Calculated properties

| compound | symmetry | functional | result |
|---|---|---|---|
| Ra$_{2}$CaOsO$_{6}$ | Fm$\bar{3}$m, #225 | r2SCAN | imaginary dielectric function ε$_{2}$ (interband only) at 3 eV 3.7; imaginary dielectric function ε$_{2}$ (interband only) at 5 eV 0.69 |
| SrMg$_{8}$Al$_{4}$ | I4/mmm, #139 | r2SCAN | distance between nearest aluminum atoms 2.85 Å; nearest-neighbour Mg–Al distance 2.90 Å; distance between nearest magnesium atoms 2.95 Å; nearest-neighbour Sr–Mg distance 3.53 Å |
| SrNiF$_{5}$ | P2$_{1}$2$_{1}$2$_{1}$, #19 | r2SCAN+U | nearest-neighbour Ni–F distance 1.79 Å; nearest-neighbour Sr–F distance 2.42 Å |
| YOsPO | P4/nmm | r2SCAN | DOS(E$_{F}$) 0.19 per eV per atom |
| InIrO$_{4}$ | I4$_{1}$md, #109 | r2SCAN | free-carrier plasma frequency 0.39 eV; RMS Fermi velocity 1.42 ×10⁵ m/s; product of resistivity and mean free path 509 ×10⁻¹⁶ Ω m²; lowest Drude plasma frequency 0.22 eV; Drude plasma energy (maximum over directions) 0.44 eV; ρ × λ (best axis) 401 ×10⁻¹⁶ Ω m² |
| La$_{2}$Ga$_{2}$Se | R$\bar{3}$m, #166 | r2SCAN+rVV10 | atomic volume 26 A^3/atom |
| C$_{9}$H$_{10}$Cl$_{2}$N$_{2}$ | P$\bar{1}$, #2 | r2SCAN+rVV10 | average Bader volume per C atom 10.1 Å3; average Bader volume per H atom 4.5 Å3; average Bader volume per N atom 13.4 Å3; average Bader volume per Cl atom 33.9 Å3 |
| TaVMn$_{2}$Ir$_{2}$Al$_{2}$ | P$\bar{4}$m2, #115 | r2SCAN | real relative permittivity (n² − k²) at 633 nm 31; Im(ε) at 633 nm 36 |
| Ge$_{2}$Ta$_{2}$O$_{7}$ | Cmc2$_{1}$, #36 | r2SCAN | formation energy relative to the convex hull 160 meV/atom; crystal binding energy relative to isolated atoms 6.26 eV atom⁻¹; volumetric mass density 7.08 g/cc; formation energy with SOC -2.298 eV atom⁻¹ |
| K2CuCl2F2 | Cmce | r2SCAN+U | 3p orbital population per K atom (occupied states) 6.0; K 3p-band center vs. VBM (occupied states) -10.97 eV; 3d orbital population per Cu atom (occupied states) 9.2; Cu 3d-band center vs. VBM (occupied states) -3.04 eV; 3p orbital population per Cl atom (occupied states) 5.7; Cl 3p-band center vs. VBM (occupied states) -1.08 eV |
| C$_{38}$H$_{32}$O$_{4}$Si$_{4}$ | P$\bar{1}$, #2 | r2SCAN+rVV10 | atomic volume 10 A^3/atom |
| Li3BaTcN3 | R-3 | r2SCAN | magnitude of C$_{Q}$(Ba) 87.2 MHz; Ba NQR frequency ν$_{NQR}$ (highest line) 43.6 MHz; electric field gradient (EFG) V$_{zz}$ at technetium nuclei -0.60 ×10²¹ V/m²; asymmetry parameter of the electric field gradient at Tc 0.00; magnitude of C$_{Q}$(Tc) 1.88 MHz; Tc NQR frequency ν$_{NQR}$ (highest line) 0.313 MHz |